Computed values

At the r2SCAN+SOC level, monoclinic CeAc2UO8 [P2/m] shows a valence spin splitting of 0.00 meV, a valence spin splitting coefficient α of 0.00 eV Å, a conduction spin splitting of 0.00 meV and a conduction spin splitting coefficient α of 0.00 eV Å.
At the r2SCAN+SOC level, K2Tl2ZnF6 [C2/m] shows a valence spin splitting of 0.00 meV, a valence spin splitting coefficient α of 0.00 eV Å, a conduction spin splitting of 0.00 meV and a conduction spin splitting coefficient α of 0.00 eV Å.
According to r2SCAN+SOC, ZnAl2SeS3 [P1] has a valence spin splitting of 0.00 meV and a conduction spin splitting of 0.00 meV.
At the r2SCAN+SOC level, tetragonal RbAg2AsS4 [I-42m] shows a valence spin splitting of 0.00 meV and a conduction spin splitting of 0.00 meV.
According to r2SCAN+SOC, tetragonal K2MgSnO4 [I-4] has a valence spin splitting of 5 meV and a conduction spin splitting of 0.00 meV.
According to r2SCAN+SOC, monoclinic C7H4S3 [C2/c] has a valence spin splitting of 0.00 meV, a valence spin splitting coefficient α of 0.00 eV Å, a conduction spin splitting of 0.00 meV and a conduction spin splitting coefficient α of 0.00 eV Å.
At the r2SCAN+SOC level, Al4SnTe7 [Pmn21] shows a valence spin splitting of 90 meV and a conduction spin splitting of 7 meV.
According to r2SCAN+SOC, LiPdF3 [Immm] has a valence spin splitting of 0.00 meV, a valence spin splitting coefficient α of 0.00 eV Å, a conduction spin splitting of 0.00 meV and a conduction spin splitting coefficient α of 0.00 eV Å.
According to r2SCAN+SOC, triclinic C7H6ClNO4S [P-1] has a valence spin splitting of 0.00 meV, a valence spin splitting coefficient α of 0.00 eV Å, a conduction spin splitting of 0.00 meV and a conduction spin splitting coefficient α of 0.00 eV Å.
According to r2SCAN+SOC, LiGa4I5 [I4] has a valence spin splitting of 1 meV and a conduction spin splitting of 0.00 meV.
At the r2SCAN+SOC level, LaGaBr4 [C2/m] shows a valence spin splitting of 0.00 meV, a valence spin splitting coefficient α of 0.00 eV Å, a conduction spin splitting of 0.00 meV and a conduction spin splitting coefficient α of 0.00 eV Å.
At the r2SCAN+SOC level, monoclinic Na2Nb3F9 [C2/m] shows a valence spin splitting of 0.00 meV, a valence spin splitting coefficient α of 0.00 eV Å, a conduction spin splitting of 0.00 meV and a conduction spin splitting coefficient α of 0.00 eV Å.
At the r2SCAN+SOC level, trigonal Tl3AgBe2F8 [P-3m1] shows a valence spin splitting of 0.00 meV, a valence spin splitting coefficient α of 0.00 eV Å, a conduction spin splitting of 0.00 meV and a conduction spin splitting coefficient α of 0.00 eV Å.
At the r2SCAN+SOC level, Cs2Sc2HfSe6 [C2/m] shows a valence spin splitting of 0.00 meV, a valence spin splitting coefficient α of 0.00 eV Å, a conduction spin splitting of 0.00 meV and a conduction spin splitting coefficient α of 0.00 eV Å.
At the r2SCAN+SOC level, trigonal CaMgSnCl6 [P-31c] shows a valence spin splitting of 0.00 meV, a valence spin splitting coefficient α of 0.00 eV Å, a conduction spin splitting of 0.00 meV and a conduction spin splitting coefficient α of 0.00 eV Å.
At the r2SCAN+SOC level, monoclinic ThIBr3 [C2/m] shows a valence spin splitting of 0.00 meV, a valence spin splitting coefficient α of 0.00 eV Å, a conduction spin splitting of 0.00 meV and a conduction spin splitting coefficient α of 0.00 eV Å.
According to r2SCAN+SOC, La3CuSnSe7 [P63] has a valence spin splitting of 94 meV, a valence spin splitting coefficient α of 0.52 eV Å and a conduction spin splitting of 1 meV.
At the r2SCAN+SOC level, C28H22Ag2Cl2O8 [P-1] shows a valence spin splitting of 0.00 meV, a valence spin splitting coefficient α of 0.00 eV Å, a conduction spin splitting of 0.00 meV and a conduction spin splitting coefficient α of 0.00 eV Å.
According to r2SCAN+SOC, triclinic C19H13N3 [P-1] has a valence spin splitting of 0.00 meV, a valence spin splitting coefficient α of 0.00 eV Å, a conduction spin splitting of 0.00 meV and a conduction spin splitting coefficient α of 0.00 eV Å.
At the r2SCAN+SOC level, monoclinic TlYBeF6 [P21/m] shows a valence spin splitting of 0.00 meV, a valence spin splitting coefficient α of 0.00 eV Å, a conduction spin splitting of 0.00 meV and a conduction spin splitting coefficient α of 0.00 eV Å.
At the r2SCAN+SOC level, CuAlBr2Cl2 [C2] shows a valence spin splitting of 0.00 meV, a valence spin splitting coefficient α of 0.07 eV Å and a conduction spin splitting of 0.00 meV.
According to r2SCAN+SOC, triclinic K2IF5 [P-1] has a valence spin splitting of 0.00 meV, a valence spin splitting coefficient α of 0.00 eV Å, a conduction spin splitting of 0.00 meV and a conduction spin splitting coefficient α of 0.00 eV Å.
At the r2SCAN+SOC level, trigonal BaYAgF6 [P-31c] shows a valence spin splitting of 0.00 meV, a valence spin splitting coefficient α of 0.00 eV Å, a conduction spin splitting of 0.00 meV and a conduction spin splitting coefficient α of 0.00 eV Å.
According to r2SCAN+SOC, rhombohedral Ca2IBr3 [R-3m] has a valence spin splitting of 0.00 meV, a valence spin splitting coefficient α of 0.00 eV Å, a conduction spin splitting of 0.00 meV and a conduction spin splitting coefficient α of 0.00 eV Å.
At the r2SCAN+SOC level, monoclinic CsNbOBr4 [C2] shows a valence spin splitting of 60 meV, a valence spin splitting coefficient α of 0.53 eV Å and a conduction spin splitting of 17 meV.
According to r2SCAN+SOC, CsSb2Br7 [P-1] has a valence spin splitting of 0.00 meV, a valence spin splitting coefficient α of 0.00 eV Å, a conduction spin splitting of 0.00 meV and a conduction spin splitting coefficient α of 0.00 eV Å.
At the r2SCAN+SOC level, tetragonal HgZnBr4 [I41/a] shows a valence spin splitting of 0.00 meV, a valence spin splitting coefficient α of 0.00 eV Å, a conduction spin splitting of 0.00 meV and a conduction spin splitting coefficient α of 0.00 eV Å.
According to r2SCAN+SOC, monoclinic Cs3BP2 [C2/c] has a valence spin splitting of 0.00 meV, a valence spin splitting coefficient α of 0.00 eV Å, a conduction spin splitting of 0.00 meV and a conduction spin splitting coefficient α of 0.00 eV Å.
According to r2SCAN+SOC, tetragonal Sr2GaTaO6 [I4/m] has a valence spin splitting of 0.00 meV, a valence spin splitting coefficient α of 0.00 eV Å, a conduction split off energy of 0.36 eV, a conduction spin splitting of 0.00 meV and a conduction spin splitting coefficient α of 0.00 eV Å.
At the r2SCAN+SOC level, monoclinic C2H12FN6O3P [Cm] shows a valence spin splitting of 0.00 meV and a conduction spin splitting of 0.00 meV.
According to r2SCAN+SOC, triclinic C13H17BO3 [P-1] has a valence spin splitting of 0.00 meV, a valence spin splitting coefficient α of 0.00 eV Å, a conduction spin splitting of 0.00 meV and a conduction spin splitting coefficient α of 0.00 eV Å.
At the r2SCAN+SOC level, rhombohedral Y2AgF7 [R-3m] shows a valence spin splitting of 0.00 meV, a valence spin splitting coefficient α of 0.00 eV Å, a conduction spin splitting of 0.00 meV and a conduction spin splitting coefficient α of 0.00 eV Å.